Compound & Space group & Case & Method & Remark & Result & expt. \\
\hline
calcium cobalt fluoride (CaCo2F6) & #162 & (10-10) surface plane, CoF2 termination above CaF2, from the bulk band edges & HSE06 hybrid DFT & - & ionization energy 6.64 eV & - \\
magnesium nickel silicide (Mg2Ni3Si) & #166 & (0001) surface plane, half a layer of Si termination above Mg & r2SCAN meta-GGA & - & outer atoms move out from slab middle (Si) -0.13 Å & - \\
BiSiTe3 & #162 & H interstitial, in the growth regime where the defect forms most readily & r2SCAN+rVV10 with HSE06 band edges & - & formation energy with Fermi level at valence band top (charge +1) 1.28 eV; formation energy with Fermi level at valence band top (charge -1) 2.04 eV & - \\
Cu2MgSiTe3S & #8 & H interstitial & HSE06 hybrid DFT & - & transition level above valence band (+1/-1) 0.49 eV; transition level below conduction band (+1/-1) 1.23 eV & - \\
AgIn(Te1−xSx)2 (x = 0.625) & #122 & random-alloy phase & r2SCAN+rVV10 & - & mixing energy 21.2 meV/atom; interaction parameter 0.181 eV per shared site; density 5.46 g/cm³; volume above Vegard's law -0.7 % & - \\
beta-ferric oxide & - & - & r2SCAN+U & - & theoretical band gap 2.12 eV & band gap 1.9 eV (β) \\
NiV2O6 & C2/c & (11-1) surface, ending in O over V & r2SCAN+U & - & filled surface states above valence top 0.42 eV; tensile surface stress averaged over directions -0.3 N/m & - \\
cadmium zinc telluride (CdZnTe2) & #160 & (11-20) surface plane, CdZnTe2 termination above CdZnTe2, from the bulk band edges & r2SCAN+rVV10 & - & electron affinity 4.09 eV & - \\
Cu2Ga2Te3S & #5 & Ga-on-Cu antisite & r2SCAN+rVV10 with HSE06 band edges & further charges may be stable & zero phonon line (hole capture at charge 0) 0.80 eV; relaxation energy (hole capture at charge 0) 0.45 eV & - \\
manganese arsenide (Mn4As3) & #12 & (001) surface plane, half a layer of Mn termination above As, Mn, As, Mn and Mn and, on the other side, half a layer of Mn termination above MnAs & r2SCAN meta-GGA & - & mean surface energy 0.79 J/m²; mean tensile surface stress averaged over directions 0.4 N/m & - \\
ZrF4 & P21/c & interstitial F, in the growth that favours it most & r2SCAN with HSE06 band edges & - & formation energy with Fermi level at valence band top (charge +1) 0.83 eV; formation energy with Fermi level at valence band top (charge 0) 2.39 eV; formation energy with Fermi level at valence band top (charge -1) 4.81 eV & - \\
magnesium zinc selenide (MgZnSe2) & #33 & Al at the Mg position & HSE06 hybrid DFT & - & transition level above valence band (+1/0) 3.08 eV; transition level below conduction band (+1/0) 0.04 eV & - \\
YVxAs1−xO4 (x = 0.25) & #141 & random-alloy phase & r2SCAN meta-GGA & - & mean nearest neighbour distances (V–O) 1.71 Å; mean nearest neighbour distances (As–O) 1.69 Å & - \\
zinc-blende AlAs & F-43m & vacancy of As next to interstitial H & r2SCAN meta-GGA & - & metastable transition level above valence band (+2/+1) 0.78 eV; metastable transition level above valence band (+1/0) 0.55 eV & - \\
strontium tantalum nitride (Sr2TaN3) & #15 & Sr-on-Ta antisite & DD-RSH-CAM & - & transition level above valence band (0/-3) 2.89 eV; transition level below conduction band (0/-3) 1.11 eV & - \\
silver palladium iridium fluoride (Ag2PdIrF8) & #2 & (010) surface plane, Ag termination above F & r2SCAN meta-GGA & - & theoretical gap at face 0.39 eV & - \\